| Crystal | Case | Functional | Remark | Electronic reaction energy [eV] | Reaction free energy with each gas at 1 bar (200 °C) [eV] | Reaction free energy with each gas at 1 bar (300 °C) [eV] | Reaction free energy with each gas at 1 bar (400 °C) [eV] |
|---|---|---|---|---|---|---|---|
| reaction Ru(EtCp)(dmpd)(g) + 2 (CH3)3CNH2(g) → Ru(s) + 10 C2H4(g) + 2 HCN(g) | dmpd: 2,4-dimethylpentadienyl | rev-vdW-DF2 | this method missed its lab check, putting depositions too far uphill | 10.64 | 2.56 | 1.07 | -0.41 |
| the reaction MoO2I2(g) + Si2H6(g) → Mo(s) + 2 SiO(g) + 3 H2(g) + 2 I(g) | - | optB88-vdW//rev-vdW-DF2 | this method missed its lab check, putting depositions too far uphill | 5.39 | 2.48 | 1.91 | 1.34 |
| reaction Rh(Me-amd)(CO)2(g) + 5/2 O3(g) → Rh(s) + CH3NC(CH3)NCH2(g) + 2 CO2(g) + 5/2 O2(g) + 1/2 H2O(g) | Me-amd: N,N'-dimethylacetamidinate | r²SCAN+rVV10//rev-vdW-DF2 | this method missed its lab check, putting depositions too far uphill | -9.53 | -11.09 | -11.41 | -11.73 |